First-principles data

amorphous In-Zn oxide (In:Zn = 1:3), Zn atom (neighbours O at 1.92, 1.94 and 1.98 Å; H at 1.68 Å; nearest metal Zn at 2.80 Å; 1.68 Å from the defect) at an O vacancy holding two H (charge +1; as two H on metals; the missing O was bonded to 1 In and 3 Zn; nearest metals Zn at 1.9 Å, Zn at 2.1 Å, Zn at 2.2 Å, In at 2.4 Å and Zn at 3.0 Å) by LAK on r2SCAN geometries (remark: a learned potential made the glass; the structure isn't a minimum in HSE06; the isotropic part lacks core polarization; this form is never the stable one in HSE06) -> A_iso(⁶⁷Zn) -4.9 MHz, principal value of A(⁶⁷Zn) with the smallest magnitude 11.3 MHz, principal ⁶⁷Zn hyperfine coupling constant of intermediate magnitude -12.2 MHz, ⁶⁷Zn hyperfine tensor eigenvalue of greatest magnitude -13.8 MHz
amorphous Ga-Zn-O with Ga:Zn = 1:5, Zn atom (neighbours O at 1.90, 2.01, 2.02 and 2.13 Å; nearest metal Zn at 2.85 Å; 3.02 Å from the defect) at an O vacancy (charge +1; the missing O was bonded to 2 Ga and 1 Zn; nearest metals Ga at 1.6 Å, Zn at 2.0 Å, Ga at 2.9 Å, Zn at 3.0 Å and Ga at 3.4 Å) by LAK on r2SCAN geometries (remark: not checked against measurements; a learned potential made the glass; the isotropic part lacks core polarization; this form is never the stable one in HSE06) -> A_iso(⁶⁷Zn) -9.1 MHz, principal value of A(⁶⁷Zn) with the smallest magnitude -8.1 MHz, principal ⁶⁷Zn hyperfine coupling constant of intermediate magnitude -9.4 MHz, ⁶⁷Zn hyperfine tensor eigenvalue of greatest magnitude -9.8 MHz
InGaZnO4 with an amorphous structure, Zn atom (neighbours O at 1.91, 1.93, 1.97 and 2.09 Å; nearest metal Ga at 3.06 Å; 4.44 Å from the defect) at an O vacancy holding one H (charge 0; as H on metal; the missing O was bonded to 2 Ga and 1 Zn; nearest metals Ga at 1.9 Å, Zn at 2.5 Å, Ga at 2.9 Å, Ga at 3.0 Å and In at 3.6 Å) by r2SCAN (remark: not checked against measurements; a learned potential made the glass; the isotropic part lacks core polarization; this form is never the stable one in HSE06) -> A_iso(⁶⁷Zn) 11.7 MHz, principal value of A(⁶⁷Zn) with the smallest magnitude 11.1 MHz, principal ⁶⁷Zn hyperfine coupling constant of intermediate magnitude 11.2 MHz, ⁶⁷Zn hyperfine tensor eigenvalue of greatest magnitude 12.9 MHz
amorphous InGaZnO_x (In/Ga/Zn molar ratio 2/1/1), Zn atom (neighbours O at 1.95, 1.95 and 2.14 Å; nearest metal In at 2.77 Å; 1.69 Å from the defect) with the most spin in its sphere at an O vacancy (charge +1; the missing O was bonded to 1 In, 1 Ga and 1 Zn; nearest metals Zn at 1.7 Å, Ga at 2.0 Å, In at 2.2 Å, Ga at 2.8 Å and Zn at 3.5 Å) by LAK on r2SCAN geometries (remark: not checked against measurements; a learned potential made the glass; it may ionize in a larger cell; the isotropic part lacks core polarization; this form is never the stable one in HSE06) -> A_iso(⁶⁷Zn) 487 MHz, principal value of A(⁶⁷Zn) with the smallest magnitude 474 MHz, principal ⁶⁷Zn hyperfine coupling constant of intermediate magnitude 475 MHz, ⁶⁷Zn hyperfine tensor eigenvalue of greatest magnitude 511 MHz
amorphous InGaZnO_x (In/Ga/Zn molar ratio 3/2/1), Zn atom (neighbours O at 1.87, 1.91 and 2.06 Å; nearest metal Ga at 2.66 Å; 1.68 Å from the defect) at an O vacancy holding one H (charge 0; as H on metal; the missing O was bonded to 1 Ga and 3 Zn; nearest metals Zn at 1.7 Å, Ga at 1.8 Å, Zn at 2.0 Å, In at 3.2 Å and Ga at 3.5 Å) by LAK on r2SCAN geometries (remark: not checked against measurements; a learned potential made the glass; the isotropic part lacks core polarization; this form is never the stable one in HSE06) -> A_iso(⁶⁷Zn) 142 MHz, principal value of A(⁶⁷Zn) with the smallest magnitude 128 MHz, principal ⁶⁷Zn hyperfine coupling constant of intermediate magnitude 134 MHz, ⁶⁷Zn hyperfine tensor eigenvalue of greatest magnitude 163 MHz
amorphous In-Ga-Zn oxide (In:Ga:Zn = 1:1:2), Zn atom (neighbours O at 1.97, 2.00, 2.04 and 2.05 Å; H at 2.11 Å; nearest metal Zn at 2.85 Å; 2.11 Å from the defect) at interstitial H (charge 0; as H on metal; nearest metals Zn at 1.6 Å, Zn at 2.1 Å, Zn at 2.8 Å, Zn at 3.2 Å and In at 3.3 Å) by LAK on r2SCAN geometries (remark: a learned potential made the glass; the structure isn't a minimum in HSE06; the isotropic part lacks core polarization; this form is never the stable one in HSE06) -> A_iso(⁶⁷Zn) -22.2 MHz, principal value of A(⁶⁷Zn) with the smallest magnitude -19.3 MHz, principal ⁶⁷Zn hyperfine coupling constant of intermediate magnitude -20.4 MHz, ⁶⁷Zn hyperfine tensor eigenvalue of greatest magnitude -26.8 MHz
amorphous InGaZnO_x (In/Ga/Zn molar ratio 1/1/4), Zn atom (neighbours O at 1.90, 1.94 and 2.04 Å; nearest metal Ga at 2.87 Å; 1.99 Å from the defect) at an O vacancy (charge +1; the missing O was bonded to 1 In, 1 Ga and 2 Zn; nearest metals Ga at 1.8 Å, Zn at 2.0 Å, In at 2.5 Å, Zn at 2.6 Å and Ga at 3.2 Å) by r2SCAN (remark: not checked against measurements; a learned potential made the glass; the isotropic part lacks core polarization; this form is never the stable one in HSE06) -> A_iso(⁶⁷Zn) 62.5 MHz, principal value of A(⁶⁷Zn) with the smallest magnitude 53.5 MHz, principal ⁶⁷Zn hyperfine coupling constant of intermediate magnitude 57.6 MHz, ⁶⁷Zn hyperfine tensor eigenvalue of greatest magnitude 76.4 MHz
amorphous InGaZnO_x (In/Ga/Zn molar ratio 5/1/6), Zn atom (neighbours O at 1.90, 2.01, 2.02 and 2.05 Å; H at 1.71 Å; nearest metal Zn at 2.88 Å; 1.71 Å from the defect) at an O vacancy holding two H (charge +1; as two H on metals; the missing O was bonded to 2 In and 1 Ga; nearest metals Ga at 1.7 Å, In at 2.1 Å, Zn at 3.1 Å, In at 3.3 Å and Zn at 3.3 Å) by r2SCAN (remark: a learned potential made the glass; the structure isn't a minimum in HSE06; the isotropic part lacks core polarization; this form is never the stable one in HSE06) -> A_iso(⁶⁷Zn) -66.7 MHz, principal value of A(⁶⁷Zn) with the smallest magnitude -44.5 MHz, principal ⁶⁷Zn hyperfine coupling constant of intermediate magnitude -67.2 MHz, ⁶⁷Zn hyperfine tensor eigenvalue of greatest magnitude -88.3 MHz
amorphous In-Zn oxide (In:Zn = 1:5), Zn atom (neighbours O at 1.93, 1.99, 2.00 and 2.04 Å; H at 1.82 Å; nearest metal Zn at 2.86 Å; 1.82 Å from the defect) at interstitial H (charge 0; as H on metal; nearest metals Zn at 1.7 Å, Zn at 1.8 Å, Zn at 2.1 Å, Zn at 3.0 Å and Zn at 3.1 Å) by HSE06 on r2SCAN geometries (remark: a learned potential made the glass; the structure isn't a minimum in HSE06; the isotropic part lacks core polarization; this form is never the stable one in HSE06) -> A_iso(⁶⁷Zn) -55.0 MHz, principal value of A(⁶⁷Zn) with the smallest magnitude -41.4 MHz, principal ⁶⁷Zn hyperfine coupling constant of intermediate magnitude -55.3 MHz, ⁶⁷Zn hyperfine tensor eigenvalue of greatest magnitude -68.2 MHz
amorphous InGaZnO_x (In/Ga/Zn molar ratio 1/3/6), metal with the most spin at an O vacancy holding one H (charge 0; with one electron trapped on metals) by HSE06 on r2SCAN geometries (remark: not checked against measurements; a learned potential made the glass; the isotropic part lacks core polarization; such forms are almost never the stable ones; most sites may ionize in a larger cell) -> isotropic ⁶⁷Zn hyperfine coupling (mean over 5 sites where that is Zn) 374 MHz, isotropic ⁶⁷Zn hyperfine coupling (lowest of 5 sites where that is Zn) 270 MHz, isotropic ⁶⁷Zn hyperfine coupling (highest of 5 sites where that is Zn) 474 MHz, scatter (1σ) of the isotropic ⁶⁷Zn hyperfine coupling (over 5 sites where that is Zn) 81 MHz
amorphous In-Zn-O with In:Zn = 1:2, Zn atom (neighbours O at 1.90, 1.92 and 1.95 Å; H at 1.78 Å; nearest metal Zn at 2.76 Å; 1.78 Å from the defect) at interstitial H (charge 0; as H on metal; nearest metals Zn at 1.7 Å, Zn at 1.8 Å, In at 2.8 Å, Zn at 2.9 Å and Zn at 3.3 Å) by LAK on r2SCAN geometries (remark: a learned potential made the glass; the structure isn't a minimum in HSE06; the isotropic part lacks core polarization; this form is never the stable one in HSE06) -> A_iso(⁶⁷Zn) -28.8 MHz, principal value of A(⁶⁷Zn) with the smallest magnitude -17.4 MHz, principal ⁶⁷Zn hyperfine coupling constant of intermediate magnitude -28.5 MHz, ⁶⁷Zn hyperfine tensor eigenvalue of greatest magnitude -40.5 MHz
amorphous InGaZnO_x (In/Ga/Zn molar ratio 1/3/2), Zn atom (neighbours O at 1.90, 1.94, 2.00 and 2.03 Å; nearest metal Ga at 2.87 Å; 4.66 Å from the defect) at an O vacancy (charge +1; the missing O was bonded to 3 Ga; nearest metals Ga at 1.7 Å, Ga at 1.8 Å, Ga at 1.9 Å, Zn at 3.5 Å and Zn at 3.5 Å) by HSE06 on r2SCAN geometries (remark: not checked against measurements; a learned potential made the glass; the isotropic part lacks core polarization; this form is never the stable one in HSE06) -> A_iso(⁶⁷Zn) 16.6 MHz, principal value of A(⁶⁷Zn) with the smallest magnitude 15.7 MHz, principal ⁶⁷Zn hyperfine coupling constant of intermediate magnitude 16.1 MHz, ⁶⁷Zn hyperfine tensor eigenvalue of greatest magnitude 18.0 MHz
amorphous Ga-Zn-O with Ga:Zn = 1:1, Zn atom (neighbours O at 1.90, 1.93 and 1.94 Å; nearest metal Ga at 2.82 Å; 2.62 Å from the defect) at an O vacancy (charge +1; the missing O was bonded to 2 Ga and 1 Zn; nearest metals Ga at 1.8 Å, Ga at 1.9 Å, Zn at 2.6 Å, Ga at 3.5 Å and Ga at 3.8 Å) by HSE06 on r2SCAN geometries (remark: not checked against measurements; a learned potential made the glass; the isotropic part lacks core polarization; this form is never the stable one in HSE06) -> A_iso(⁶⁷Zn) -2.1 MHz, principal value of A(⁶⁷Zn) with the smallest magnitude -1.3 MHz, principal ⁶⁷Zn hyperfine coupling constant of intermediate magnitude -2.4 MHz, ⁶⁷Zn hyperfine tensor eigenvalue of greatest magnitude -2.7 MHz
amorphous In-Zn-O with In:Zn = 2:1, Zn atom (neighbours O at 1.97, 1.98, 1.98 and 2.01 Å; H at 1.72 Å; nearest metal Zn at 2.80 Å; 1.72 Å from the defect) at interstitial H (charge 0; as H on metal; nearest metals Zn at 1.7 Å, In at 2.3 Å, Zn at 2.4 Å, Zn at 2.6 Å and In at 3.2 Å) by LAK on r2SCAN geometries (remark: a learned potential made the glass; the structure isn't a minimum in HSE06; the isotropic part lacks core polarization; this form is never the stable one in HSE06) -> A_iso(⁶⁷Zn) -64.3 MHz, principal value of A(⁶⁷Zn) with the smallest magnitude -40.5 MHz, principal ⁶⁷Zn hyperfine coupling constant of intermediate magnitude -68.4 MHz, ⁶⁷Zn hyperfine tensor eigenvalue of greatest magnitude -84.0 MHz
amorphous InGaZnO_x (In/Ga/Zn molar ratio 2/3/1), Zn atom (neighbours O at 1.85, 1.96 and 2.06 Å; nearest metal Zn at 2.57 Å; 1.89 Å from the defect) with the most spin in its sphere at an O vacancy (charge +1; the missing O was bonded to 1 In, 1 Ga and 2 Zn; nearest metals Zn at 1.9 Å, Zn at 1.9 Å, Ga at 2.0 Å, In at 2.4 Å and In at 3.3 Å) by LAK on r2SCAN geometries (remark: not checked against measurements; a learned potential made the glass; the structure isn't a minimum in HSE06; the isotropic part lacks core polarization; this form is never the stable one in HSE06) -> A_iso(⁶⁷Zn) 266 MHz, principal value of A(⁶⁷Zn) with the smallest magnitude 252 MHz, principal ⁶⁷Zn hyperfine coupling constant of intermediate magnitude 255 MHz, ⁶⁷Zn hyperfine tensor eigenvalue of greatest magnitude 290 MHz
amorphous In-Ga-Zn oxide (In:Ga:Zn = 4:1:1), metal with the most spin at interstitial H (charge 0; with a neutral H atom or a hole on O) by HSE06 on r2SCAN geometries (remark: a learned potential made the glass; the isotropic part lacks core polarization; such forms are almost never the stable ones; most sites ionize in HSE06) -> isotropic ⁶⁷Zn hyperfine coupling (mean over 4 sites where that is Zn) -36.0 MHz, isotropic ⁶⁷Zn hyperfine coupling (lowest of 4 sites where that is Zn) -80.0 MHz, isotropic ⁶⁷Zn hyperfine coupling (highest of 4 sites where that is Zn) 29.0 MHz, scatter (1σ) of the isotropic ⁶⁷Zn hyperfine coupling (over 4 sites where that is Zn) 46 MHz
amorphous InGaZnO_x (In/Ga/Zn molar ratio 1/2/1), Zn atom (neighbours O at 1.94, 1.97, 2.00, 2.17 and 2.35 Å; nearest metal Zn at 2.89 Å; 2.35 Å from the defect) at interstitial H (charge 0; as unbonded H; nearest metals Zn at 2.3 Å, Ga at 2.5 Å, Zn at 2.7 Å, Ga at 2.7 Å and In at 2.7 Å) by r2SCAN (remark: a learned potential made the glass; the isotropic part lacks core polarization; this form is never the stable one in HSE06) -> A_iso(⁶⁷Zn) -19.7 MHz, principal value of A(⁶⁷Zn) with the smallest magnitude -19.0 MHz, principal ⁶⁷Zn hyperfine coupling constant of intermediate magnitude -19.5 MHz, ⁶⁷Zn hyperfine tensor eigenvalue of greatest magnitude -20.7 MHz
amorphous In-Ga-Zn oxide (In:Ga:Zn = 2:1:2), Zn atom (neighbours O at 1.88, 1.92, 2.02 and 2.08 Å; H at 1.74 Å; nearest metal Zn at 2.71 Å; 1.74 Å from the defect) at interstitial H (charge 0; as H on metal; nearest metals Zn at 1.7 Å, Zn at 2.0 Å, In at 3.1 Å, Ga at 3.1 Å and Zn at 3.3 Å) by HSE06 on r2SCAN geometries (remark: a learned potential made the glass; the structure isn't a minimum in HSE06; the isotropic part lacks core polarization; this form is never the stable one in HSE06) -> A_iso(⁶⁷Zn) -56.8 MHz, principal value of A(⁶⁷Zn) with the smallest magnitude -44.9 MHz, principal ⁶⁷Zn hyperfine coupling constant of intermediate magnitude -50.5 MHz, ⁶⁷Zn hyperfine tensor eigenvalue of greatest magnitude -75.0 MHz
amorphous Ga-Zn-O with Ga:Zn = 1:2, Zn atom (neighbours O at 1.90, 1.95, 2.02 and 2.08 Å; nearest metal Zn at 2.99 Å; 4.97 Å from the defect) at an O vacancy (charge +1; the missing O was bonded to 2 Ga and 2 Zn; nearest metals Ga at 1.7 Å, Zn at 2.4 Å, Zn at 2.7 Å, Ga at 2.9 Å and Zn at 3.3 Å) by LAK on r2SCAN geometries (remark: not checked against measurements; a learned potential made the glass; it may ionize in a larger cell; the isotropic part lacks core polarization; this form is never the stable one in HSE06) -> A_iso(⁶⁷Zn) 3.9 MHz, principal value of A(⁶⁷Zn) with the smallest magnitude 3.6 MHz, principal ⁶⁷Zn hyperfine coupling constant of intermediate magnitude 3.8 MHz, ⁶⁷Zn hyperfine tensor eigenvalue of greatest magnitude 4.3 MHz
amorphous In-Ga-Zn oxide (In:Ga:Zn = 2:1:3), Zn atom (neighbours O at 1.94, 1.95, 1.97 and 2.06 Å; nearest metal In at 3.06 Å; 2.56 Å from the defect) at an O vacancy holding one H (charge 0; as H on metal; the missing O was bonded to 2 In, 1 Ga and 1 Zn; nearest metals In at 1.7 Å, In at 1.8 Å, Ga at 2.5 Å, Zn at 2.6 Å and Zn at 3.2 Å) by HSE06 on r2SCAN geometries (remark: not checked against measurements; a learned potential made the glass; the isotropic part lacks core polarization; this form is never the stable one in HSE06) -> A_iso(⁶⁷Zn) -7.0 MHz, principal value of A(⁶⁷Zn) with the smallest magnitude -5.9 MHz, principal ⁶⁷Zn hyperfine coupling constant of intermediate magnitude -7.5 MHz, ⁶⁷Zn hyperfine tensor eigenvalue of greatest magnitude -7.6 MHz
amorphous Ga-Zn-O with Ga:Zn = 5:1, Zn atom (neighbours O at 1.99, 2.03, 2.21 and 2.42 Å; H at 1.82 Å; nearest metal Ga at 3.00 Å; 1.82 Å from the defect) at an O vacancy holding one H (charge 0; as H on metal; the missing O was bonded to 2 Ga and 1 Zn; nearest metals Ga at 1.9 Å, Ga at 2.0 Å, Zn at 2.3 Å, Ga at 3.2 Å and Ga at 3.3 Å) by HSE06 on r2SCAN geometries (remark: not checked against measurements; a learned potential made the glass; it may ionize in a larger cell; the isotropic part lacks core polarization; this form is never the stable one in HSE06) -> A_iso(⁶⁷Zn) 24.9 MHz, principal value of A(⁶⁷Zn) with the smallest magnitude 23.2 MHz, principal ⁶⁷Zn hyperfine coupling constant of intermediate magnitude 23.9 MHz, ⁶⁷Zn hyperfine tensor eigenvalue of greatest magnitude 27.6 MHz
amorphous In-Ga-Zn oxide (In:Ga:Zn = 3:1:2), Zn atom (neighbours O at 1.95, 1.95 and 1.98 Å; H at 1.68 Å; nearest metal Ga at 3.15 Å; 1.68 Å from the defect) at interstitial H (charge 0; as H on metal; nearest metals Zn at 1.7 Å, Zn at 1.8 Å, Zn at 3.0 Å, In at 3.6 Å and In at 3.7 Å) by LAK on r2SCAN geometries (remark: a learned potential made the glass; the structure isn't a minimum in HSE06; the isotropic part lacks core polarization; this form is never the stable one in HSE06) -> A_iso(⁶⁷Zn) 15.6 MHz, principal value of A(⁶⁷Zn) with the smallest magnitude 3.9 MHz, principal ⁶⁷Zn hyperfine coupling constant of intermediate magnitude 16.0 MHz, ⁶⁷Zn hyperfine tensor eigenvalue of greatest magnitude 26.8 MHz
amorphous In-Ga-Zn oxide (In:Ga:Zn = 3:1:1), Zn atom (neighbours O at 1.88, 1.90, 2.06 and 2.09 Å; H at 2.04 Å; nearest metal Zn at 2.76 Å; 2.04 Å from the defect) at interstitial H (charge 0; as H on metal; nearest metals Zn at 1.7 Å, Zn at 2.0 Å, In at 2.9 Å, In at 3.0 Å and In at 3.2 Å) by r2SCAN (remark: a learned potential made the glass; the structure isn't a minimum in HSE06; the isotropic part lacks core polarization; this form is never the stable one in HSE06) -> A_iso(⁶⁷Zn) -24.8 MHz, principal value of A(⁶⁷Zn) with the smallest magnitude -21.2 MHz, principal ⁶⁷Zn hyperfine coupling constant of intermediate magnitude -24.1 MHz, ⁶⁷Zn hyperfine tensor eigenvalue of greatest magnitude -29.0 MHz